First-principles data

crystal  symmetry  case  method  result  expt.
AsIn₄P₂Sb  R3m  -  PBEsol+D3(BJ)  lowest optical phonon at the zone centre (negative if imaginary) 28.38 cm⁻¹  -
magnesium germanium nitride (MgGeN₂)  P3m1  (0001) biaxial strain, ε = +2%  DFT (PBEsol)  lowest optical phonon at the zone centre (negative if imaginary) 161.2 cm⁻¹  -
natrite (soda ash)  -  +2% [001] uniaxial strain  DFT (PBEsol)  lowest optical phonon at the zone centre (negative if imaginary) -72.97 cm⁻¹; mean electronic relative permittivity 2.366; long-wavelength refractive index (mean over directions) 1.538  unstrained Na2CO3 (C2/m): refractive index 1.535 (powder)
ordered Si₀.₅Ge₀.₅  Pmna  (001) biaxial strain, ε = -2%  DFT (PBEsol)  lowest optical phonon at the zone centre (negative if imaginary) 66.71 cm⁻¹  -
Cl₆NbZr  Fm3̄m  -  DFT (PBE)  lowest optical phonon at the zone centre (negative if imaginary) -39.24 cm⁻¹  -
AlGa₂N₄Y  P3m1  -  PET-OMAD-S (machine-learned potential)  lowest optical phonon at the zone centre (negative if imaginary) -47.47 cm⁻¹  -
BeLiP  P4/nmm  -  DFT (PBE)  lowest optical phonon at the zone centre (negative if imaginary) 193.1 cm⁻¹; mean electronic relative permittivity 8.287; long-wavelength refractive index (mean over directions) 2.879  -
As₃F₃Y₄  P2/m  -  SevenNet-0 (machine-learned potential)  lowest optical phonon at the zone centre (negative if imaginary) -27.37 cm⁻¹  -
SeTeZr  P6₃mc  -  rev-vdW-DF2  lowest optical phonon at the zone centre (negative if imaginary) 16.16 cm⁻¹  -
ordered CoGe₀.₅Si₀.₅  P4/mmm  -  PET-OMat-S (machine-learned potential)  lowest optical phonon at the zone centre (negative if imaginary) 81.44 cm⁻¹  -
Ca₃SSr  Pm3̄m  -  PET-OMAD-S (machine-learned potential)  lowest optical phonon at the zone centre (negative if imaginary) 87.75 cm⁻¹  -
CaF₄Mg  Cmmm  +2.4% [100] uniaxial strain  DFT (PBE)  lowest optical phonon at the zone centre (negative if imaginary) 75.86 cm⁻¹; mean electronic relative permittivity 2.039; long-wavelength refractive index (mean over directions) 1.428  -
Bi₂Cu  I4/mmm  -  PBE+D3(BJ)  lowest optical phonon at the zone centre (negative if imaginary) 24.01 cm⁻¹  -
cristobalite-type BAsO4  I-4  -  PET-OMAD-S+D3(BJ) (machine-learned potential)  lowest optical phonon at the zone centre (negative if imaginary) 212.8 cm⁻¹  -
B₃NP₂  Cmc2₁  -  GFN1-xTB (tight binding)  lowest optical phonon at the zone centre (negative if imaginary) 183.9 cm⁻¹  -
Bi₂GeTe₄  -  ultrathin sheet, -1% in-plane biaxial strain  MACE-MPA-0 (machine-learned potential)  lowest optical phonon at the zone centre (negative if imaginary) 25.51 cm⁻¹  -
PbGe7  Pmm2  -  MACE-MPA-0 (machine-learned potential)  lowest optical phonon at the zone centre (negative if imaginary) 34.88 cm⁻¹  -
anatase-type stannic oxide  I4₁/amd  -  SevenNet-0+D3(BJ) (machine-learned potential)  lowest optical phonon at the zone centre (negative if imaginary) 127.7 cm⁻¹  -
K₆Te₄Zn  P6₃mc  -  DFT (PBE)  lowest optical phonon at the zone centre (negative if imaginary) 38.97 cm⁻¹; mean electronic relative permittivity 4.303; long-wavelength refractive index (mean over directions) 2.074  -
CdHg₂Te₃  P3m1  -  Stillinger-Weber (force field)  lowest optical phonon at the zone centre (negative if imaginary) 33.35 cm⁻¹  -
ordered Sn₀.₄Si₀.₆  Cm  -  DFT (PBEsol)  lowest optical phonon at the zone centre (negative if imaginary) 58.55 cm⁻¹  -
rutile iridium dioxide  -  (110) biaxial strain, ε = +1%  DFT (PBE)  lowest optical phonon at the zone centre (negative if imaginary) 170.7 cm⁻¹  -
AuCu I  -  -  DFT (PBEsol)  lowest optical phonon at the zone centre (negative if imaginary) 162.3 cm⁻¹  -
hafnium dioxide (HfO₂)  P4₂/mnm  in the TiO₂ lattice  PET-MAD-S 1.6 (machine-learned potential)  lowest optical phonon at the zone centre (negative if imaginary) -221.7 cm⁻¹  -
CSi₇  R3m  -  PET-OMat-S (machine-learned potential)  lowest optical phonon at the zone centre (negative if imaginary) 91.93 cm⁻¹  -
Al₂O₆ScY  R32  -  MACE-MPA-0 (machine-learned potential)  lowest optical phonon at the zone centre (negative if imaginary) -214.1 cm⁻¹  -
CuIn₂O₄  Fd3̄m  -  MACE-MPA-0 (machine-learned potential)  lowest optical phonon at the zone centre (negative if imaginary) 70.57 cm⁻¹  -
BaFeSnTe4  I-4  -  PET-OMat-S (machine-learned potential)  lowest optical phonon at the zone centre (negative if imaginary) -53.04 cm⁻¹  -
ordered In₀.₅Ga₀.₅Se  -  ultrathin sheet  DFT (LDA)  lowest optical phonon at the zone centre (negative if imaginary) 44.93 cm⁻¹  -
CdMg₂Se₄Zn  Cm  -  MACE-MPA-0 (machine-learned potential)  lowest optical phonon at the zone centre (negative if imaginary) 39.51 cm⁻¹  -
rock-salt CaSe  Fm-3m  +1.12% shear strain between [001] and [110]  DFT (PBEsol)  lowest optical phonon at the zone centre (negative if imaginary) 181.2 cm⁻¹; mean electronic relative permittivity 5.842; long-wavelength refractive index (mean over directions) 2.417  unstrained CaSe (Fm-3m): refractive index 2.245 (at 656 nm); unstrained CaSe (rock-salt, Fm-3m): electronic permittivity 5.1
AlN₈ScY₆  P2/m  -  PET-MAD-S 1.6 (machine-learned potential)  lowest optical phonon at the zone centre (negative if imaginary) -120.3 cm⁻¹  -